First-principles data

[r2SCAN+rVV10] 3-atom Sn nanocluster on the clean (10-10) face of wurtzite-type ZnO, lowest heaped or upright form: minimum Sn–Sn distance within the cluster = 2.65 angstrom, shortest interatomic distance to O in the surface = 2.11 angstrom, total Bader charge of the cluster = 0.50 e, total Hirshfeld spin moment of the cluster = 0.0 μ_B, adhesion energy of the cluster to the support, without cluster relaxation energy (positive = attractive) = 2.70 eV
[r2SCAN+rVV10] Sn_4 on W(110)-(2×1)-O (0.5 ML, threefold hollow sites), lowest heaped or upright form: minimum Sn–Sn distance within the cluster = 2.79 angstrom, shortest interatomic distance to O in the surface = 2.83 angstrom, total Bader charge of the cluster = 0.54 e, total Hirshfeld spin moment of the cluster = 0.0 μ_B, adhesion energy of the cluster to the support, without cluster relaxation energy (positive = attractive) = 6.21 eV
[r2SCAN+rVV10] 4-atom Sn cluster on H-covered Si(100)-(2×1), each dimer atom bearing one H, lowest flat-lying form: minimum Sn–Sn distance within the cluster = 2.82 angstrom, shortest interatomic distance to H in the surface = 2.45 angstrom, total Bader charge of the cluster = 0.07 e, total Hirshfeld spin moment of the cluster = 0.0 μ_B, adhesion energy of the cluster to the support, without cluster relaxation energy (positive = attractive) = 0.52 eV